zinc-blende InP (F-43m), Ta on In's site, in its lowest form at each charge / r²SCAN / relaxation volume in charge state +2 with the Fermi level at the valence band maximum 0.6 Å3 / relaxation volume of the defect with charge +2, electron chemical potential at the CBM 28.0 Å3 / slope of defect formation energy vs. (001) biaxial tensile strain, charge state +2, Fermi level at VBM -2 meV/% / formation energy strain slope, uniaxial tension ∥ [110], q = +2, EF − E_VBM = 0 -1 meV/%